compound	system	functional	remark	activation barrier relative to the adsorbed reactants [eV]	ETS (relative to separated reactants) [eV]	reverse barrier height [eV]
SiO2 (amorphous) with 2.1 × 10¹⁴ OSiMe3/cm² and 2.1 × 10¹⁴ OH/cm²	etch step (*O)3Si(OSi(CH3)3) + HCl(g) → (*O)2SiCl(OSi(CH3)3) + *OH (HCl breaking the Si-O back bond), initial d(Si-O) = 1.59, 1.61, 1.65, 1.65 Å at the reacting Si, 1.65 Å bond broken, cell area 1.45 nm²	rev-vdW-DF2//r2SCAN+rVV10	r2SCAN+rVV10 missed its lab check on barriers; one patch of a glass that a learned potential made; one site of one small amorphous model	1.49	1.13	2.05